DFT (r2SCAN) gives an O atom (bonded to 1 Ga and 2 Zn; 3.58 Å from the defect) at an O vacancy (charge 0; the missing O was bonded to 3 Ga and 1 Zn; nearest metals Ga at 1.4 Å, Ga at 1.8 Å, Zn at 2.6 Å, Ga at 2.8 Å and Ga at 3.5 Å) in amorphous Ga-Zn oxide (Ga:Zn = 5:1) (remark: such values missed their lab check; a learned potential made the glass; includes a lasting rearrangement of the glass) a ¹⁷O C_Q of 5.04 MHz and an EFG tensor asymmetry of 0.60.